First-principles data

Tl2HfSe3 (No. 11)
functional: r2SCAN
calculated smallest direct gap: 0.944 eV

SrCaSiGeN2 (No. 6)
functional: N12
formation energy: -0.56 eV/atom

MgNi5, (010)-oriented film, thickness ~11 Å, Au replacing the outermost Ni atoms
functional: PBEsol+DMFT
largest lasting moment of a d shell in the paramagnet: 0.270 μB
largest instantaneous moment of a d shell: 1.003 μB
mass enhancement of the quasiparticles: 1.955

MnFe2Ni3 (P4/mmm), (101) surface, 4.8 Å film
functional: SCAN+rVV10
remark: doubtful: it includes the strain energy of another functional's geometry
surface energy: 2.61 J/m2

Ba3SnO (Imma), neutral Ba vacancy (12-fold site), 30-atom cell
functional: r2SCAN
mean outward shift of the defect site's first shell of neighbours: 0.214 Å
largest shift of a host atom: 0.388 Å

RuCrO4 (No. 65), (010)-oriented surface, t_film = 9.6 Å
functional: r2SCAN+rVV10
remark: doubtful
work function: 6.00 eV

TiPt2Al4 (R-3m)
functional: PET-OMat-S (machine-learned potential)
shear modulus (Hill average): 60.71 GPa
Young's modulus (Hill average): 159.2 GPa
elastic constant C11: 235.2 GPa
elastic constant C12: 113.0 GPa
elastic constant C13: 87.06 GPa
elastic constant C33: 221.8 GPa

CrRh7 (No. 225), point defect O_i^0, supercell of 32 atoms, under rhodium-rich conditions
functional: r2SCAN
formation energy: 1.10 eV

WV2IrO8 (No. 44), (010)-oriented surface, t_film = 9.9 Å
functional: HSE06
work function: 5.49 eV

6H-BaRuO3 (P63/mmc), Sr substituting for Ba (site 1 of 2), 1 in 6
functional: r2SCAN
substitution energy: 0.14 eV

Zr4N4At3I (No. 42)
functional: r2SCAN+D3(BJ)
formation energy: -1.72 eV/atom

NbCoGe (No. 62), (010)-oriented surface, t_film = 7.4 Å
functional: vdW-DF2
work function: 4.77 eV

Mg3Y3PdAuCu (No. 143), point defect Au_i^0, 27-site supercell, all Δμ = 0 relative to the elemental phases
functional: r2SCAN+SOC
remark: doubtful: it includes the strain energy of another functional's geometry
formation energy: -0.05 eV

gamma-titanium aluminide, point defect Fe_Al, 12.5% Fe-doped
functional: LDA
density of states within about 0.4 eV of the Fermi level: 0.991 states/eV per atom
net spin moment of the cell: 0.000 μB
largest spin moment on one atom: 0.001 μB

Rb2WClI4Br (No. 107)
functional: mBEEF
calculated band gap: 0.00 eV

Sr5AgZn4 (No. 123), (101)-oriented surface, t_film = 3.7 Å
functional: HSE06
work function: 2.96 eV

Sn2BiTaO6 (No. 146), point defect Ga_Sn (site 2 of 2), site fraction 1/8
functional: rMS-RPBEl
net spin moment of the cell: 0.999 μB
largest spin moment on one atom: 0.335 μB

MgTaRh2 (No. 139), point defect Va_Ta^0, 32-site supercell, all Δμ = 0 relative to the elemental phases
functional: PBEsol
formation energy: 2.43 eV

Zr2TaGe2 (No. 127)
functional: r2SCAN
density of states within about 0.4 eV of the Fermi level: 0.443 states/eV per atom

Hf5CoZn4 (No. 123), (110)-oriented surface, t_film = 9.1 Å
functional: HSE06
density of states within about 0.2 eV of the Fermi level: 0.522 states/eV per atom

Rh5Co (No. 164)
functional: PET-OMat-S (machine-learned potential)
shear modulus (Hill average): 133.2 GPa
Young's modulus (Hill average): 331.6 GPa
elastic constant C11: 422.0 GPa
elastic constant C12: 127.3 GPa
elastic constant C13: 106.1 GPa
elastic constant C33: 425.2 GPa

Mg3BN3 (P63/mmc), Se substituting for Mg (3-fold site), 1 in 24
functional: PBE0
calculated widest gap near the Fermi level: 1.966 eV
calculated gap between filled and empty levels: 1.966 eV

AgBS2 (No. 122)
functional: MACE-MPA-0 (machine-learned potential)
volume: 16.2 Å³/atom

Ca4YSe5 (I4/mmm), neutral Ca vacancy (site 2 of 2), 30-atom cell
functional: LDA
density of states within about 0.4 eV of the Fermi level: 0.100 states/eV per atom

Cs2AgCoI6 (P-3m1)
functional: SevenNet-l3i5+D3(BJ) (machine-learned potential)
formation energy: -0.95 eV/atom

Sc6Pd5In (No. 12), point defect Va_Pd^0 (site 3 of 3), 24-site supercell, all Δμ = 0 relative to the elemental phases
functional: PBEsol
formation energy: 2.27 eV

ZrAuIn (No. 216), (110)-oriented surface, t_film = 6.8 Å
functional: PBEsol
work function: 4.18 eV

Sr3AlO (Pm-3m), N substituting for O, 1 in 8
functional: PBEsol
substitution energy: 3.97 eV

Sr4BiTe2Br (I4/mmm), (100) surface, 9.9 Å film
functional: MACE-MPA-0+D3(BJ) (machine-learned potential)
surface energy: 0.48 J/m2

AgTl2CrCl6 (No. 12), point defect In_Tl, site fraction 1/8
functional: PBEsol
net spin moment of the cell: 12 μB
largest spin moment on one atom: 2.740 μB

BaRu2O6 (No. 55)
functional: PBEsol
density of states within about 0.4 eV of the Fermi level: 0.659 states/eV per atom
shear modulus (Hill average): 68.73 GPa
Young's modulus (Hill average): 178.0 GPa
Poisson's ratio (Hill average): 0.295
longitudinal speed of sound in a polycrystal: 6.096 km/s
transverse speed of sound in a polycrystal: 3.287 km/s

Gd2Nb2PO7 (P1), far pair
functional: HSE06
remark: doubtful: it includes the strain energy of another functional's geometry
interaction energy of the pair (negative for attraction): -2.038 eV